{"formula": "monoclinic HfO₂(1̄11) hydroxylated to 2.3 OH/nm² at terminal sites and 2.3 OH/nm² at bridging sites", "case": "reaction Mo(CO)6 → Mo(CO)5* + CO, cell footprint 1.31 nm², gas pressure set to 10 Pa", "xc": "transition-state theory on r²SCAN+rVV10", "remark": "this method missed its lab check on sticking probabilities; with estimated vibrations", "activation energy of the reaction from the adsorbed state, from the local Arrhenius slope at 250 °C [eV]": 1.26, "log10(A / s⁻¹) for the reaction from the adsorbed state at 250 °C": 13.3, "decadic logarithm of the rate coefficient in s⁻¹ for reaction out of the adsorbed state at 250 °C": 1.1, "base-10 logarithm of the reverse rate coefficient in s⁻¹ at 250 °C": 2.5, "log10 of the reactive uptake coefficient at 250 °C": -8.5}
{"formula": "amorphous SiO₂ with a methylated surface, used as a model of SiOCH, having 2.8 Si-CH₃ and 1.4 OH per square nanometer", "case": "(1,3-cyclohexadiene)(methylcyclopentadienyl)iridium adsorbed, cell footprint 1.45 nm²", "xc": "transition-state theory on HSE06-D3(BJ)//r²SCAN+rVV10", "remark": "not checked against measurements; one patch of a glass that a learned potential made; the slab may have a lower form", "Arrhenius activation energy for molecular desorption (250 °C) [eV]": 0.79, "log10 of the rate constant for non-dissociative desorption in s⁻¹ at 150 °C": 8.3, "log10 of the rate constant for non-dissociative desorption in s⁻¹ at 250 °C": 10.1, "log10 of the rate constant for non-dissociative desorption in s⁻¹ at 350 °C": 11.3, "log10 of the rate constant for non-dissociative desorption in s⁻¹ at 450 °C": 12.2}
{"formula": "bare ruthenium(101̄0)", "case": "MoO2Cl2 adsorbed on a full inhibitor layer of aniline (bound by aniline → C6H6N* + ½ H2; 3.3 per nm²), cell footprint 0.92 nm²", "xc": "r²SCAN+rVV10", "remark": "not checked against measurements; r2SCAN+rVV10's magnetism here may be an artefact; the inhibitors move aside, over an unknown barrier", "E_ads of the molecule (negative = bound) [eV]": -1.12}
{"formula": "clean (100) surface of TiN", "case": "reaction MoO2(acac)2 → C10H13MoO6* + H* (by C-H scission, on the surface's metal atoms; MoO2(acac)2 = bis(acetylacetonato)dioxomolybdenum), cell footprint 1.78 nm², gas pressure set to 10 Pa", "xc": "transition-state theory on rev-vdW-DF2//r²SCAN+rVV10", "remark": "this method missed its lab check on sticking probabilities; crowded by its periodic images; with estimated vibrations", "base-10 logarithm of the reverse rate coefficient in s⁻¹ at 250 °C": 4.8, "log10 of the reactive uptake coefficient at 250 °C": 0.0}
{"formula": "bare W(110)", "case": "reaction CoCp2 → C10H9Co* + H* (by C-H scission; CoCp2 = bis(cyclopentadienyl)cobalt), 1.13 nm² cell, gas at 10 Pa", "xc": "transition-state theory on optB88-vdW//r²SCAN+rVV10", "remark": "r2SCAN+rVV10 missed its lab check on sticking probabilities", "base-10 logarithm of the reverse rate coefficient in s⁻¹ at 250 °C": 2.2}